Simulation summary

We ran GGA-PBEsol on Al$_2$Cu$_3$NiO$_6$ (C2/m, #12) (remark: doubtful: it relaxed to a cell whose proportions differ from the given one's by over 8%) and found that its alloy formation enthalpy from the R-3m parent compounds CuNiO$_2$ and CuAlO$_2$ is 4.338 meV/atom, its ν$_{VRH}$ is 0.379, its longitudinal wave speed c$_L$ in a polycrystal is 6.628 km/s, its shear sound speed (polycrystalline) is 2.929 km/s and its θ$_D$ from elastic constants is 457.3 K.